First-principles data

Crystal & Space group & System & Functional & Remark & Largest principal value of the r2SCAN+U+vdW lattice thermal conductivity tensor at 300 K [W/(m·K)] & Average lattice thermal conductivity of the isotopically pure crystal at 300 K (BTE, r2SCAN+U) [W/(m·K)] & r2SCAN+U phonon thermal conductivity in the a direction at 300 K from Boltzmann transport theory [W/(m·K)] & b-axis κ$_{L}$ at 300 K from the phonon BTE with r2SCAN+U [W/(m·K)] & c-axis lattice thermal conductivity at 300 K from the Boltzmann transport equation with r2SCAN+U [W/(m·K)] \\
\hline
trigonal vanadium(II) fluoride & P$\bar{3}$m1, #164 & temperature: 300 & r2SCAN+U+rVV10 & without scattering by spins & 33.0 & 23.30 & 33.03 & 33.03 & 3.84 \\
VBrF2 & C2/m & temperature: 300 & r2SCAN+U+rVV10 & without scattering by spins & 8.2 & 5.83 & 1.28 & 8.25 & 7.91 \\